Computed values

Q: What does HSE06 give for CsTaO3 [Cmmm]?
A: The formation energy from the elements is -2.52 eV atom⁻¹.

Q: What does PBEsol give for TiAu5 [Cmmm] (at 10 GPa)?
A: The electronic density of states near the Fermi level (within about 0.2 eV) is 0.727 states/eV per atom, the electron spin polarization in an energy window around EF is 25.16 % and the maximum spin magnetic moment on a single atom is 0.419 μ_B.